Computed values

According to DFT (r2SCAN), OsO(PO4) (C2/c) has an effective electron mass at 12° to the a* axis of 2.1 m_0, an effective electron mass in the b direction of 3.3 m_0 and an electron effective mass along a direction 12° from [001] of 11 m_0.
According to r2SCAN+rVV10 shifted to the HSE06 gap, Tl2Tm2PaSe6 (C2/m) has a refractive index at 589 nm approximately along c* of 2.54, an index of refraction at 589 nm along a principal axis tilted 3° from a of 2.62 and a n (E ∥ b, λ = 589 nm) of 2.65.
At the r2SCAN+SOC level, Nb2SiSe4 (P21/c) shows a magnitude of the valence-band spin splitting of 0.00 meV, a VB spin-splitting coefficient α of 0.00 eV Å, a CB spin splitting of 0.00 meV and a coefficient α of the linear-in-k spin splitting in the conduction band of 0.00 eV Å.
At the r2SCAN+rVV10 level, Pb4SnTeS4 (R3m) shows a V_zz at the Sn nucleus of -0.43 ×10²¹ V/m², an EFG asymmetry parameter η at the Sn site of 0.00, a V_zz at the Te nucleus of 11.5 ×10²¹ V/m² and an EFG asymmetry parameter η at the Te site of 0.00.
At the DFT (r2SCAN) level, K4SnAs2F14 (P-1) shows an effective mass of holes at an angle of 8° to [110] of 8.7 m_0.
According to r2SCAN+U, YbMn2SbO6 (P21/c) has a size of the spin moment per ytterbium atom with spin-orbit interaction included of 0.84 Bohr magnetons and a size of the spin moment per manganese atom with spin-orbit interaction included of 4.16 Bohr magnetons.
At the r2SCAN+rVV10 shifted to the HSE06 gap level, BiInSn2S5 (Cmc21) shows a calculated excess of the optical onset over the energy gap of 0.07 eV, a direct-transition absorption onset at α = 10 × 10⁴ cm⁻¹ of 2.28 eV, a direct-transition absorption coefficient α(589 nm) of 5.7 per μm and an ideal solar cell efficiency for a 0.5 μm thick absorber with direct absorption only of 25.7 %.
At the DFT (r2SCAN) level, Ba2GeSi3 (Fmmm) shows an ε′(633 nm) of -3.8 and an Im(ε) at 633 nm of 8.8.